{"formula": "α-cristobalite SiO2(101) with 4.9 single silanols per nm²", "case": "etch step (*O)3Si(CH3) + H2O(g) → (*O)3Si(OH) + CH4(g) (H2O replacing CH3), 1.63 nm² cell", "xc": "r2SCAN+rVV10", "remark": "not checked against measurements", "initial-state adsorption energy E_ad (negative for binding) [eV]": -0.72, "reaction energy ΔE_r (free reactants → free products) [eV]": -1.19, "reaction energy before product desorption (relative to isolated reactants) [eV]": -1.36, "desorption energy of the gas-phase product [eV]": 0.17}
{"formula": "one In atom on free-standing pristine monolayer 1T-SnS2", "xc": "rev-vdW-DF2 on r2SCAN+rVV10 geometries", "remark": "not checked against measurements; may not be converged", "trans-sheet penetration energy barrier measured from the as-landed position [eV]": 3.23, "permeation barrier across the sheet, referenced to the lowest-energy site [eV]": 3.26}
{"formula": "e + BOCl2 → Cl + BOCl+ + 2e (dissociative ionization, gas phase)", "xc": "PBE0-D3(BJ)//ωB97X-D3(BJ)", "remark": "not checked against measurements", "thermochemical threshold at 0 K [eV]": 13.54}
{"formula": "dissociation C5H11NO2S ⇌ C5H10NO2S⁻ + H⁺ in water", "case": "ligand, in any protonation state: L-methioninate", "xc": "ωB97M-V/SMD//B3LYP-D4 with 12 explicit outer waters plus a DLPNO-CCSD(T) correction found without them", "remark": "the method's mean absolute error on like measurements is 1.0 log units", "acidity constant pK_a at 25 °C": 9.5}
{"formula": "tetragonal tungsten silicide (WSi2)", "sg": "I4/mmm", "case": "Cu(Si)", "xc": "optB86b-vdW on r2SCAN geometries", "remark": "not checked against measurements; may not be converged with the cell's size", "dissolution energy of Cu with elemental bulk Cu and Si as reference states [eV]": 1.03}
{"formula": "gas-phase dissociation SnMeBr2⁺ → SnBr2 + CH3⁺", "xc": "ωB97M-V//ωB97X-D3(BJ)", "remark": "not checked against measurements", "ΔE of dissociation at 0 K [eV]": 3.19}
{"formula": "gas-phase reaction WF2 → WF + F", "xc": "CCSD(T)//PBE0-D3(BJ)", "remark": "spin-orbit coupling is treated only roughly; a ground state's spin is unsure", "bond dissociation enthalpy, ΔH_298 [kJ mol⁻¹]": 600.0}
{"formula": "interstitial O2 in amorphous InGaZnO_x (In:Ga:Zn = 3:1:2)", "xc": "HSE06", "remark": "a learned potential made the glass; not checked against measurements, and a related check on crystals missed", "standard deviation among sites neighboring voids of the 0/-2 charge-state transition level [eV]": 0.35, "standard deviation among sites neighboring voids of the 0/-1 charge-state transition level [eV]": 0.51, "standard deviation among sites neighboring voids of the -1/-2 charge-state transition level [eV]": 0.39}
{"formula": "fcc Cu Σ13 (510)[001] symmetric tilt grain boundary containing Al", "case": "solute replacing Cu at 2.8 Å from the GB plane, coverage of 1 atom per 0.98 nm²", "xc": "r2SCAN", "remark": "this method missed its lab check", "segregation energy relative to a substitutional site in bulk Cu (negative = favorable segregation) [eV]": 0.00}
{"formula": "monoclinic ZrO2", "sg": "P21/c", "case": "C on Zr's site, neutral, C relaxed off the site, like an interstitial beside a vacancy, averaged over directions", "xc": "PBEsol (partly with r2SCAN force constants) + T-matrix and Boltzmann transport", "remark": "the same calculation in r2SCAN missed its lab check; the host's anharmonic force constants fit less well than usual", "lattice contribution to the thermal conductivity at 300 K with 1 × 10¹⁷ defects per cm³ [W/m-K]": 10.7, "300 K lattice thermal conductivity at a defect density of 1E18 cm-3 [W/m-K]": 10.7, "κ_lat(300 K) at a defect concentration of 1×10¹⁹ cm⁻³ [W/m-K]": 10.3, "κ_ph (T = 300 K, N_def = 1 × 10²⁰ cm⁻³) [W/m-K]": 8.10, "κ_L at 300 K with 1 × 10²¹ defects/cm³ [W/m-K]": 4.03}
{"formula": "(2×1)-reconstructed Si(100) surface with one Si–NH2 and one Si–H per dimer, all Si–NH2 on the same side of the row", "case": "Al atom (bonded to 2 C and Cl, and to N of the surface) of intact adsorbed AlMe2Cl, at a coverage of 0.85/nm²", "xc": "r2SCAN+rVV10", "Al-C bond distance [Å]": 1.96, "Al-Cl bond distance [Å]": 2.19, "adsorbate–surface Al–N bond length [Å]": 2.01, "height h above the top non-H atom of the adsorbate-free slab [Å]": 1.7}
{"formula": "gas-phase reaction Al(CH3CH(CH2)CH3)2(iPr-amd) → AlH(CH3CH(CH2)CH3)(iPr-amd) + CH3C(CH2)CH3", "case": "iPr-amd: N,N'-diisopropylacetamidinate", "xc": "RPBE//PBE0-D3(BJ)", "remark": "the same calculation in ωB97M-V missed its lab check on main-group barriers", "one-step enthalpy of activation, 298 K [kJ mol⁻¹]": 174.7}
{"formula": "a free-standing (001) film of 6 cation layers cut from polar orthorhombic (Pca21) Hf0.5Zr0.5O2", "case": "polar axis c, Hf and Zr in alternate planes, with 3 H2O taken up on each face per 26 Å² cell, faces named by its polarization as cut", "xc": "LDA on r2SCAN+rVV10 geometries", "remark": "the same calculation in r2SCAN+rVV10 missed its lab check; the film left that phase as it relaxed, and what it became depends on the search; rough, as the bare film leaves this phase", "E_ads per H2O on the clean slab (negative if exothermic) [eV]": -1.559}
{"formula": "one H substituting for O in amorphous In-Ga-Zn oxide (In:Ga:Zn = 4:2:3)", "case": "q = -1, d(H–In) = 1.76 Å, d_min(H···O) = 2.73 Å", "xc": "r2SCAN", "remark": "a learned potential made the glass; this method's wavenumbers just missed their lab check", "highest-frequency H vibrational mode (harmonic) [1/cm]": 1644, "Bader net charge on hydrogen [e]": -0.44}
{"formula": "pristine (100) surface of TiN", "case": "H2 adsorbed, slab cell with a surface area of 1.16 nm²", "xc": "optB88-vdW//r2SCAN+rVV10", "remark": "not checked against measurements", "E_ads of the molecule (negative = bound) [eV]": -0.13}
{"formula": "a-InGaO (In:Ga = 3:1)", "case": "In atom (bonded to 5 O; 3.90 Å from the defect) at an O vacancy (charge +2; the missing O was bonded to 1 In and 2 Ga; nearest metals Ga at 2.1 Å, In at 2.3 Å, Ga at 2.8 Å, In at 3.4 Å and Ga at 3.4 Å)", "xc": "r2SCAN", "remark": "not checked against measurements; a learned potential made the glass; includes a lasting rearrangement of the glass; without the cell's charged background, about 0.2 eV higher per unit of positive charge; with the core hole its sign may differ", "initial-state In 1s core-level shift (CLS) from the mean In binding energy in the defect-free film [eV]": 0.13, "initial-state In 1s core-level shift (CLS) from the same atom's binding energy in the pristine structure [eV]": 0.32}
{"formula": "the gas-phase dissociative electron attachment e⁻ + MoCp(allyl)(CO)2 → Mo(allyl)(CO)2 + Cp⁻", "xc": "B2GP-PLYP-D3(BJ)//ωB97X-D3(BJ)", "remark": "not checked against measurements; a ground state's spin is unsure", "thermochemical threshold at 0 K [eV]": 3.35}
{"formula": "P in fcc Ir (at the Σ5 (001) twist GB)", "case": "1.35 solute atoms/nm²", "xc": "PBEsol", "remark": "the same calculation in r2SCAN missed its lab check", "lowest segregation energy E_seg,min with respect to the most stable solute site in bulk Ir (negative if bound) [eV]": -1.50}
{"formula": "a free-standing (201) film of 7 cation layers cut from antipolar orthorhombic (Pbca) HfO2", "case": "indexed on a 10.0 × 5.2 × 5.0 Å cell, bare", "xc": "r2SCAN on r2SCAN+rVV10 geometries", "remark": "not checked against measurements", "surface energy per unit area (mean of both faces) [J m-2]": 1.7, "ΔE_tot w.r.t. the bulk P21/c phase [meV per cation]": 611.0, "E_rel of the parent crystal (reference: bulk monoclinic P21/c) [meV per cation]": 44.1, "magnitude of the vacuum potential step across the slab [eV]": 0.01}
{"formula": "wurtzite ZnO with Cd on 50% of the cation sites", "case": "stress-free, one quasi-random Zn24Cd24O48 cell", "xc": "HSE06", "remark": "the same calculation in r2SCAN+rVV10 missed its lab check", "high-frequency dielectric constant perpendicular to the c axis": 4.22, "ε_∞,∥": 4.27}
{"formula": "bare GaAs(110)", "case": "O atom (bonded to Mo, and to Ga of the surface; one of 2 alike) of intact adsorbed MoO2Cl2, coverage 0.74 per nm²", "xc": "r2SCAN ΔSCF on r2SCAN+rVV10 geometries", "remark": "not checked against measurements; less sure, as electrons probably drifted into a level that the hole pulls down", "O 1s core-level shift with respect to Mo-bound O in gaseous MoO2Cl2 [eV]": -2.36, "final-state effect on the O 1s core-electron binding energy shift from O bonded to Mo in gaseous MoO2Cl2 [eV]": -2.61}
{"formula": "the gas-phase ion-pair formation e⁻ + TiF(OH) → Ti(OH)⁺ + F⁻ + e⁻", "xc": "ωB97M-V//ωB97X-D3(BJ)", "remark": "not checked against measurements", "thermochemical threshold at 0 K [eV]": 9.58}
{"formula": "reaction cyclo[CCHCHCHCH]* → cyclo[CCCHCHCH]* + H* on Al-terminated Al3Ta(110)", "xc": "r2SCAN+rVV10//rev-vdW-DF2", "remark": "not checked against measurements", "energy change of the surface reaction, each species adsorbed on its own [eV]": 0.51}
{"formula": "amorphous Si3N4 with 4.3 NH2 and 4.3 NH per nm²", "case": "etch step (*N)3SiF + H2O(g) → (*N)2SiF(OH) + *NH (H2O breaking the Si-N back bond), reactant-state bonds at one Si centre: r(Si–F) = 1.59 Å, r(Si–N) = 1.73/1.76/1.78 Å, cell area = 1.16 nm²", "xc": "r2SCAN+rVV10", "remark": "not checked against measurements; one patch of a glass that a learned potential made; one site of one small amorphous model; the surface is metastable, as it has a lower form", "binding energy of the reactant on the surface before reaction (negative if bound) [eV]": -0.64}